## amorphous oxide with a metal composition of In:Ga:Zn = 1:2:1, O atom (bonded to 2 Ga and 1 Zn; 2.90 Å from the defect) at an O vacancy holding one H (charge +1; as H on metal; the missing O was bonded to 2 In and 1 Ga; nearest metals Ga at 1.9 Å, In at 2.3 Å, In at 2.3 Å, Zn at 3.0 Å and In at 3.7 Å)
LAK on r2SCAN geometries results
remark: such values missed their lab check; a learned potential made the glass
oxygen-17 quadrupolar coupling C_Q: -4.60 MHz